Calculated properties

Task: estimate the r2SCAN+rVV10 result for Bi3 K3 S8 U1 [R-3m, no. 166].
Answer: Bader partial charge averaged over K sites 0.82 e, Bader partial charge averaged over Bi sites 1.39 e, Bader partial charge averaged over U sites 2.10 e and Bader partial charge averaged over S sites -1.09 e

Task: estimate the r2SCAN result for Ca1 In5 Zn1 [P4/mmm, no. 123].
Answer: Bader partial charge averaged over Ca sites 1.31 e, Bader partial charge averaged over Zn sites -0.19 e and Bader partial charge averaged over In sites -0.22 e

Q: What does r2SCAN give for BaAuAl [P4/nmm]?
A: The Bader partial charge averaged over Ba sites is 1.12 e, the Bader partial charge averaged over Au sites is -2.59 e and the Bader partial charge averaged over Al sites is 1.46 e.

Q: What does r2SCAN give for Ca2 F8 Rh1 [C2/m, no. 12]?
A: The Bader partial charge averaged over Ca sites is 1.71 e, the Bader partial charge averaged over Rh sites is 2.05 e and the Bader partial charge averaged over F sites is -0.68 e.

Task: estimate the r2SCAN result for As1 Ni2 P1 Rh2 [P4mm, no. 99].
Answer: Bader partial charge averaged over Ni sites 0.14 e, Bader partial charge averaged over Rh sites -0.01 e, Bader partial charge averaged over As sites -0.08 e and Bader partial charge averaged over P sites -0.18 e

Task: estimate the r2SCAN result for GdAsS [Pnma].
Answer: Bader partial charge averaged over Gd sites 1.84 e, Bader partial charge averaged over As sites -0.53 e and Bader partial charge averaged over S sites -1.30 e

Task: estimate the r2SCAN result for Ag4 Ge1 O5 [I4, no. 79].
Answer: Bader partial charge averaged over Ag sites 0.79 e, Bader partial charge averaged over Ge sites 2.42 e and Bader partial charge averaged over O sites -1.11 e

Task: estimate the r2SCAN result for Pd6Au5Al [Immm].
Answer: Bader partial charge averaged over Pd sites -0.20 e, Bader partial charge averaged over Au sites -0.14 e and Bader partial charge averaged over Al sites 1.88 e